{"formula": "near-interface H interstitial at coherently strained Al0.25Ga0.75As on GaAs(001)", "case": "5.6 Å into the Al0.25Ga0.75As from interface 1, bonded to 1 As + 1 Ga at charge +1, bonded to 1 Al at charge -1", "xc": "TASK", "remark": "one site in one model; a metastable level in HSE06; the same calculation in HSE06 missed its lab check", "E(+1/0) − E_V, with E_V of GaAs [eV]": 1.15, "E(0/-1) − E_V, with E_V of GaAs [eV]": 0.11}
{"formula": "Ga dangling bond (backed by two As and one O) with Mg in place of the Ga near the interface of Al2O3 on Ga-terminated GaAs(001)", "case": "0.7 Å below interface 1 on the GaAs side, top Al2O3/cation-terminated GaAs(001) interface", "xc": "HISS", "remark": "one site in one model; one charge is only metastable; the defect moves or rebonds away from this site; the same calculation in HSE06 missed its lab check", "E(+1/0) − E_V, with E_V of GaAs [eV]": -0.09}